Calculated properties

According to r²SCAN+rVV10, a (001)-oriented Cd$_{3}$Na$_{13}$ surface (Amm2) has a surface energy of 0.29 J/m².

At the r2SCAN level, the (-111) surface of DyMoO4Br (P-1) (remark: perhaps lowered by a distortion) shows a surface energy of 0.48 J/m².

According to r2SCAN, a (10$\bar{1}$1)-oriented Ta$_{2}$Sr$_{3}$O$_{8}$ surface (R$\bar{3}$m) (remark: perhaps lowered by a distortion) has a surface energy of 0.65 J/m².

According to r²SCAN+rVV10, a (110)-oriented Sn$_{2}$ZnCdAs$_{4}$ surface (I$\bar{4}$) has a surface energy of 0.73 J/m².

According to r2SCAN, a (0001)-oriented LiAsTeO$_{6}$ surface (P$\bar{3}$1c) (remark: may be polar) has a surface energy of 0.99 J/m².

According to r2SCAN, the (111) surface of CaMg4Au2 (P42/mnm) has a surface energy of 0.89 J/m².

At the r²SCAN+rVV10 level, a (0001)-oriented Ni$_{13}$Mg$_{2}$Ca$_{3}$ surface (R$\bar{3}$m) shows a surface energy of 1.66 J/m².

At the r2SCAN level, a (100)-oriented Al$_{2}$InN$_{3}$ surface (Cmc2$_{1}$) shows a surface energy of 2.03 J/m².

According to r2SCAN, the (001) surface of AgCuAl2S4 (I-42m) has a surface energy of 0.62 J/m².

According to r2SCAN, a (110)-oriented MoNb$_{2}$Hf surface (Immm) has a surface energy of 2.49 J/m².

According to r2SCAN, a (121)-oriented Ga$_{5}$Ni$_{2}$Y surface (Immm) (non-spin-polarized) has a surface energy of 1.17 J/m².

At the r2SCAN level, a (101)-oriented Cd$_{6}$Mg$_{5}$ surface (Cmmm) shows a surface energy of 0.60 J/m².

According to r2SCAN, a (101)-oriented kesterite ZnAg$_{2}$SiSe$_{4}$ surface has a surface energy of 0.33 J/m².

According to r2SCAN, a (11$\bar{1}$)-oriented Au$_{2}$MgLi$_{3}$ surface (C2/m) has a surface energy of 0.72 J/m².

According to r²SCAN+rVV10, a (123)-oriented Cd$_{2}$SiS$_{4}$ surface (I$\bar{4}$) has a surface energy of 0.72 J/m².

At the r2SCAN level, a (11$\bar{2}$0)-oriented Mo$_{9}$Se$_{11}$ surface (P6$_{3}$/m) shows a surface energy of 0.31 J/m².